Computed values

Crystal  Case  Method  Remark  Result
Si(001) with an overlayer of Si<sub>3</sub>N<sub>4</sub>  Si vacancy (charge -2; 9.3 Å into the Si from the interface; nearest its centre are Si at 1.2 Å, Si at 2.1 Å and Si at 2.1 Å) in a stack  PBEsol on HSE06 geometries  atoms' shifts narrowly missed their lab check; one small model of the interface  initial-state Si 2p binding-energy shift caused by the defect (one atom 1.2 Å from the defect's centre) 0.41 eV; initial-state Si 2p binding-energy shift caused by the defect (mean over 2 atoms 2.1 Å from the defect's centre) -0.56 eV; initial-state Si 2p binding-energy shift caused by the defect (one atom 2.2 Å from the defect's centre) -0.66 eV; initial-state Si 2p binding-energy shift caused by the defect (mean over 2 atoms 3.5 Å from the defect's centre) -0.51 eV; initial-state Si 2p binding-energy shift caused by the defect (one atom 3.6 Å from the defect's centre, the lower in value of 2 sorts there) -0.72 eV; initial-state Si 2p binding-energy shift caused by the defect (mean over 2 atoms 3.6 Å from the defect's centre, the higher in value of 2 sorts there) -0.31 eV
SiO<sub>2</sub> on silicon(001) strained 1.5% in biaxial tension  Si vacancy (charge -1; spin moment 1 μB; 2.1 Å into the Si from the interface; nearest its centre are Si at 0.8 Å, Si at 2.1 Å and O at 2.2 Å) in a stack  PBEsol on HSE06 geometries  atoms' shifts narrowly missed their lab check; one small model of the interface; atoms move off their sites  initial-state Si 2p binding-energy shift caused by the defect (one atom 3.4 Å from the defect's centre) -0.22 eV; initial-state Si 2p binding-energy shift caused by the defect (one atom 3.6 Å from the defect's centre) -0.33 eV; initial-state Si 2p binding-energy shift caused by the defect (mean over 2 atoms 3.7 Å from the defect's centre) -0.32 eV; initial-state Si 2p binding-energy shift caused by the defect (one atom 3.8 Å from the defect's centre, the lower in value of 2 sorts there) -0.40 eV; initial-state Si 2p binding-energy shift caused by the defect (one atom 3.8 Å from the defect's centre, the higher in value of 2 sorts there) 0.18 eV; initial-state Si 2p binding-energy shift caused by the defect (one atom 3.9 Å from the defect's centre) -0.60 eV